LiCuS [P63/mmc]
functional: HSE06
calculated band gap: 1.76 eV
experiment: LiCuS (phase not stated): optical gap = 2.0 eV (assuming indirect transition, sputtered film, optical transmission and reflection)

Pb2CdSSe2 [Immm, No. 71]
functional: AM05
calculated band gap: 0.39 eV

rock-salt potassium bromide
functional: GW (G0W0 from PBEsol)
calculated band gap: 6.97 eV
experiment: band gap = 7.4 eV (rock salt, mostly low-temperature values)

RbKPtI6 [F-43m, No. 216], under uniaxial strain of +0.75% in the [111] direction
functional: HSE06@PBE
calculated band gap: 0.95 eV